DFT results

adsorbate-free Si(001)-(2×1), reaction H2O(g) → OH* + H* (dissociative adsorption) at neighbouring atoms of two dimers in one row (bare Si and bare Si), lateral cell area of 2.36 nm² by r2SCAN+rVV10 → O-Si distance at the transition state (a bond that the reaction forms) 1.80 Å, H-Si distance at the transition state (a bond that the reaction forms) 1.86 Å, O-H distance at the transition state (a bond that the reaction breaks) 1.27 Å, lower bound on the transition state's imaginary frequency 1255 cm-1
gaseous Si(iPr)4, name: tetraisopropylsilane by binary-encounter-Bethe (BEB) theory on Hartree-Fock orbitals with an ωB97M-V threshold (remark: not checked against measurements) → total electron-impact ionization cross section at 70 eV 36.1 Å², total electron-impact ionization cross section at 100 eV 35.0 Å², total electron-impact ionization cross section at 200 eV 27.4 Å², total electron-impact ionization cross section at 500 eV 15.9 Å², total electron-impact ionization cross section at 1000 eV 9.60 Å²
InGaZnO4 (amorphous, low density, 5.24 g/cm³), In atom (neighbours O at 2.06, 2.08, 2.09, 2.15 and 2.16 Å; nearest metal Ga at 2.93 Å; 4.96 Å from the defect) at an O vacancy holding one H (charge 0; as H on metal; the missing O was bonded to 1 In, 1 Ga and 1 Zn; nearest metals Ga at 1.9 Å, Zn at 2.3 Å, In at 2.3 Å, Zn at 2.7 Å and In at 3.2 Å) by HSE06 on r2SCAN geometries (remark: not checked against measurements; a learned potential made the glass; it may ionize in a larger cell; this method's Ga and In couplings were 30 to 70% too small in two measured radicals; the isotropic part lacks core polarization; this form is never the stable one in HSE06) → isotropic ¹¹⁵In hyperfine coupling 40.4 MHz, principal ¹¹⁵In hyperfine value (smallest in size) 40.1 MHz, principal ¹¹⁵In hyperfine value (middle in size) 40.4 MHz, principal ¹¹⁵In hyperfine value (largest in size) 40.7 MHz
clean Si0.25Ge0.75(001)-2×1, band of the antisymmetric deformation of SiH3 bonded to Si (mixed with the scissor of SiH2 bonded to two Si; 3 modes per cell) at the reacting site after the step Si2H6(g) → Si2H5* + H* (at the two atoms of one dimer (bare Si and bare Si)), A_cell = 2.5 nm² by rev-vdW-DF2 (remark: not checked against measurements; the product may have lower forms) → infrared intensity (per cell, field normal to the surface) 59 km/mol